DFT results

According to r2SCAN0, RbNa₂AuO₂ [Pnnm, no. 58] has a computed bandgap energy of 4.5 eV.
According to r2SCAN+rVV10, HfOHI [R-3m] has a hole effective mass (harmonic mean over directions) of 0.501 m_0.
At the BEEF-vdW level, MgZn₂S₂Te [Imm2, no. 44] shows a cell volume per atom of 25 Å³ per atom.
At the optB88-vdW level, ScCuTe2 [P-421m] shows a cell volume per atom of 25 Å³ per atom.